Computed values

At the DFT-PBEsol level, CsIBr (space group C2/m) (C2/m ordering, 50% unlike pairs) shows an energy per atom referenced to the Cm-ordered phase with 100% unlike pairs of -46.64 meV per atom.

According to MS-PBEl, Ag2ZnSnS3Te (space group Cm) (Cm ordering, 67% unlike pairs) (remark: doubtful: it includes the strain energy of another functional's geometry) has an energy per atom referenced to the Cm-ordered phase with 100% unlike pairs of 21.09 meV per atom.

At the DFT-PBEsol level, ordered Rb2Zn0.5Cd0.5Ge0.5Sn0.5 (space group Cm) (Cm ordering, 50% unlike pairs) shows an energy per atom referenced to the Cm-ordered phase with 100% unlike pairs of 2.908 meV per atom.

According to DFT-HSE06, Y2TiMoCSi2 (space group Cm) (Cm ordering, 33% unlike pairs) (remark: doubtful: it includes the strain energy of another functional's geometry) has an energy per atom referenced to the Cm-ordered phase with 100% unlike pairs of -0.902 meV per atom.